W<sub>3</sub>Ge<sub>2</sub>Si<sub>4</sub> (C2/m) was studied in PBEsol, where its shear modulus (Hill average) equals 181.9 GPa, its Young's modulus (Hill average) equals 427.2 GPa, its Poisson's ratio (Hill average) equals 0.174, its longitudinal speed of sound in a polycrystal equals 6.549 km/s, its transverse speed of sound in a polycrystal equals 4.115 km/s and its elastic Debye temperature equals 561.0 K. Within SevenNet-l3i5 (machine-learned potential), Mg4SnPbO8 (F-43m) is found to have a shear modulus (Hill average) of 50.37 GPa, a Young's modulus (Hill average) of 132.7 GPa, a highest zone-centre vibration of the computed cell of 657.1 cm⁻¹, an energy of mixing from Mg2PbO4 and Mg2SnO4 in the Fd-3m structure of 7.855 meV/atom, a Poisson's ratio (Hill average) of 0.318 and a longitudinal speed of sound in a polycrystal of 5.894 km/s.